First-principles data

MgZrTiO₅ (Cmc2₁) (4 GPa) was studied in HSE06+BSE, where its binding energy of the lowest direct exciton equals 0.991 eV, its energy of the lowest bright exciton equals 4.141 eV and its refractive index at 589 nm with excitons equals 2.147. Within HSE06+BSE, Ti₂SnO₆ (P3̄1m) is found to have a binding energy of the lowest direct exciton of 0.455 eV and a refractive index at 589 nm with excitons of 2.447. Within HSE06+BSE, Na₄OBr₂ (I4/mmm) is found to have a binding energy of the lowest direct exciton of 0.700 eV, an energy of the lowest bright exciton of 2.714 eV and a refractive index at 589 nm with excitons of 1.906. Within HSE06+BSE, AlNbO4 (P21/c) is found to have a binding energy of the lowest direct exciton of 0.483 eV and a refractive index at 589 nm with excitons of 2.335. Ca₂PbI₆ (C2/m) was studied in HSE06+BSE, where its binding energy of the lowest direct exciton equals 0.463 eV, its energy of the lowest bright exciton equals 3.380 eV and its refractive index at 589 nm with excitons equals 2.441. Within HSE06+BSE, ordered BaGaTa₀.₅Nb₀.₅O₅ (P1̄) is found to have a binding energy of the lowest direct exciton of 0.814 eV and a refractive index at 589 nm with excitons of 2.188. Within HSE06+BSE, ordered Mg₁.₅Zn₀.₅SiO₄ (R3̄m) is found to have a binding energy of the lowest direct exciton of 0.637 eV and a refractive index at 589 nm with excitons of 1.754. ordered RbMg₀.₅Cd₀.₅F₃ (Fm3̄m) (+2.25% equibiaxial strain in (001), other strain components zero) was studied in HSE06+BSE, where its binding energy of the lowest direct exciton equals 1.671 eV, its energy of the lowest bright exciton equals 5.871 eV and its refractive index at 589 nm with excitons equals 1.550.